Simulation summary

Formula & Space group & System & Method & Remark & Result & lab value \\
\hline
CGaTi$_2$ & R-3m & - & r2SCAN+rVV10 & - & enthalpy of formation -0.9 eV per atom & - \\
Fe5Pb & P-3m1 & - & r²SCAN & - & D$_{calc}$ 9.733 g/cm^3; avg. NN distance r$_{NN}$ 2.470 Å; cell length a 4.208 Å; lattice parameter c 5.413 Å; mean bond length between the Pb site and its 14 nearest neighbours 2.851 Å & - \\
MgCd4S3Te2 & R3m & - & MACE-MPA-0 (machine-learned potential) & - & compression modulus 41 GPa & - \\
Pb$_5$S$_5$Se$_2$Sn$_2$ & R3m & - & HSE06 & - & cell length a 4.230 Å; lattice parameter c 72.56 Å; D$_{calc}$ 7.053 g/cm^3; avg. NN distance r$_{NN}$ 2.970 Å & - \\
SrAl2O4 & P21 & - & PBEsol & - & lowest Γ-point phonon frequency excluding acoustic modes (imaginary reported as negative) 69.74 1/cm; ε$_∞$ (isotropic average) 2.959; orientationally averaged refractive index in the long-wavelength limit 1.720 & refractive index = 1.663 (at 589 nm, greatest principal value) \\
Au$_6$Sb$_3$SeTe$_2$ & Cm & - & N12 & doubtful: it includes the strain energy of another functional's geometry & enthalpy of formation 0.0 eV per atom & - \\
Br$_3$CdCl$_3$RbSb & P1 & -1.6% [100] uniaxial strain & AM05 & - & theoretical lowest direct band-gap energy E$_{dir}$ 3.174 eV & - \\
Cd$_8$CuPt$_3$ & Pm-3m & - & HISS & - & density of electronic states g(E) within roughly 0.4 eV on either side of the Fermi level 0.322 states/eV per atom; highest Γ-point phonon frequency of the simulation cell 154.7 1/cm; mixing energy relative to PtCd$_2$ and CuCd$_2$ in the Fm-3m structure 5.061 meV atom⁻¹ & - \\
Mo$_4$Nb$_2$PtRu & Pmmm & - & r²SCAN & - & volume per atom 16 Å³/atom & - \\
Al6NP2As3 & P3m1 & - & PET-OMat-S (machine-learned potential) & - & isotropic shear modulus μ (Hill approximation) 20.88 GPa; polycrystalline Young's modulus (Hill) 57.54 GPa; elastic modulus C$_{11}$ 99.53 GPa; elastic modulus C$_{12}$ 85.69 GPa; elastic modulus C$_{13}$ 41.77 GPa; elastic modulus C$_{33}$ 173.8 GPa & - \\
Al$_2$CuSe$_4$ & I-42m & - & r²SCAN & - & enthalpy of formation -0.8 eV per atom & - \\
Zr2InAl & P4/mmm & - & LDA & - & density of electronic states g(E) within roughly 0.2 eV on either side of the Fermi level 0.710 states/eV per atom; mean magnitude of the group velocity on the Fermi surface 3.947 10⁵ m/s & - \\